Computed values

Within rev-vdW-DF2//r2SCAN+rVV10, the reaction O-H* + GeCl4 + NH3 → O-GeCl3* + NH3·HCl (first ligand exchange) on α-cristobalite SiO2(101) with 4.9 single silanols per nm² (1.63 nm² cell) (remark: r2SCAN+rVV10 missed its lab check on barriers) is found to have an activation energy from the adsorbed state of 0.22 eV, a barrier height measured from the separated reactants of -0.95 eV and a ΔE‡_rev (adsorbed products → TS) of 0.63 eV.